Crystal, Space group, Case, Functional, Remark, Result
rutile germanium(IV) oxide (001), No. 136, 4.3 Å thick, PBEsol, -, z_max − z_min of the slab's atomic positions 3.218 angstrom
CoCs3F6 (110), No. 225, 10.2 Å thick, PBE, not the ground state; doubtful: the cell may not be fully relaxed, z_max − z_min of the slab's atomic positions 9.037 angstrom
Cs3HBr2 (11-20), No. 187, 9.8 Å thick, PBE, -, z_max − z_min of the slab's atomic positions 7.532 angstrom; shortest nearest-neighbor distance 3.032 angstrom
MgLiH3 (11-20), No. 161, 9.9 Å thick, PBE, -, z_max − z_min of the slab's atomic positions 9.494 angstrom; shortest nearest-neighbor distance 1.809 angstrom
lithium nitride hydride (001), No. 88, 12.3 Å thick, r2SCAN, -, z_max − z_min of the slab's atomic positions 11.61 angstrom; shortest nearest-neighbor distance 1.854 angstrom
cubic titanium(II) hydride (111), -, 7.7 Å thick, PBE, -, z_max − z_min of the slab's atomic positions 6.872 angstrom; shortest nearest-neighbor distance 1.909 angstrom
Li3Cl2I (110), No. 139, 8.2 Å thick, r2SCAN, -, z_max − z_min of the slab's atomic positions 6.501 angstrom
HCdOCl (11-20), No. 186, 3.7 Å thick, r2SCAN, -, z_max − z_min of the slab's atomic positions 2.300 angstrom; shortest nearest-neighbor distance 0.963 angstrom